Calculated properties

1. Ba2 Fe1 O6 Te1 (P4/mmm, tetragonal), P4/mmm atomic arrangement with 33% mixed pairs: BLYP+U N(E) within ~0.4 eV of E_F 0.097 states/eV per atom, spin polarization near the Fermi level 14.79 %, largest atomic spin magnetic moment 4.169 μ_B